adsorbate-free CoSi₂(111) cut to expose an intact Si-Co-Si sandwich layer, surface Co atom (bonded to 7 Si, and to Sn of the adsorbate; 0.4 Å below the adsorbate-free surface's top heavy atom) beside reacted Sn(NMe2)4 (split into C6H18N3Sn (on Co and Si) and C2H6N (on Si)), 0.91 nm⁻² coverage by PBEsol ΔSCF on r2SCAN+rVV10 geometries (remark: its lab check passed, but had no case like this; its calibration, in a metal, may not carry over; other products may be lower) -> cobalt 2p3/2 electron binding energy below the Fermi level after calibration against a single experimental peak 778.39 eV